DFT results

Task: estimate the DFT-r2SCAN result for La2NiPt4Sn3 [P-4m2].
Answer: 5d orbital population per La atom (occupied states) 2.1, centroid of the occupied La 5d PDOS (E$_F$ = 0) -2.49 eV, 4f orbital population per La atom (occupied states) 0.2, centroid of the occupied La 4f PDOS (E$_F$ = 0) -1.83 eV, 3d orbital population per Ni atom (occupied states) 8.9 and centroid of the occupied Ni 3d PDOS (E$_F$ = 0) -1.10 eV